First-principles data

| Crystal | Case | Theory | Remark | Activation barrier (from the adsorbed state) [eV] | Transition-state energy (relative to the separated reactants) [eV] |
|---|---|---|---|---|---|
| dried amorphous SiO2, with strained, exposed Si and 1.4 free OH per nm² | reaction GeH4 → GeH3* + H* (with the H going to the surface's O, opening one of the surface's Si-O bonds), 1.45 nm² cell | rev-vdW-DF2//r2SCAN+rVV10 | r2SCAN+rVV10 missed its lab check on barriers; one patch of a glass that a learned potential made; the slab has a lower form | 1.21 | 0.93 |
| 2×1-reconstructed Si(100) with both atoms of each dimer terminated by one H apiece | reaction Si-H* + Ru(C6H6)(chd) → Si-Ru(C6H6)(chd·H)* (Ru(C6H6)(chd) = (benzene)(1,3-cyclohexadiene)ruthenium), 1.18 nm² supercell | rev-vdW-DF2//r2SCAN+rVV10 | r2SCAN+rVV10 missed its lab check on barriers; a lower path may exist | 1.37 | 0.82 |